Calculated properties

r²SCAN gives tetragonal SnMnBiO6(2 1 0) surface in P42nm, no. 102 (O termination above O, O (out of BiMnSnO2) and BiMnSn, from the bulk band edges) a VBM depth below vacuum of 6.27 eV.